DFT results

When an F atom (bonded to S; one of 4 alike) of intact adsorbed SF4 on clean Si(100)-p(2×2) surface with asymmetric dimers (adsorbate coverage of 0.85 per nm²) is calculated with r²SCAN ΔSCF on r²SCAN+rVV10 geometries (remark: not checked against measurements; at best metastable, as a reacted form is lower), the F 1s CLS relative to gas-phase SF<sub>4</sub> (F bonded to S, averaged over 4 atoms) is -4.20 eV, the initial-state F 1s core-level shift vs. F bonded to S in gas-phase SF<sub>4</sub>, averaged over 4 such atoms is -1.29 eV and the ΔBE_final(F 1s) vs. F bonded to S in gas-phase SF<sub>4</sub>, averaged over 4 atoms of this kind is -2.91 eV. When an F atom (bonded to Mo, and to Hf of the surface; one of 2 alike) of intact adsorbed MoF6 on monoclinic HfO<sub>2</sub>(001) after amination, with bridge-bonded NH<sub>2</sub> at 3.8 nm⁻² and bridge-bonded OH at 3.8 nm⁻² (adsorbate coverage of 0.95 per nm²) is calculated with r²SCAN ΔSCF on r²SCAN+rVV10 geometries (remark: not checked against measurements; the surface is metastable, as it has a lower form; at best metastable, as a reacted form is lower), the F 1s binding energy shift relative to F bonded to Mo in gas-phase MoF<sub>6</sub> is -3.84 eV, the initial-state component of the F 1s binding energy shift with respect to F bound to Mo in gaseous MoF<sub>6</sub> is -2.71 eV and the F 1s core-level shift minus its initial-state part, relative to F bonded to Mo in gas-phase MoF<sub>6</sub> is -1.13 eV.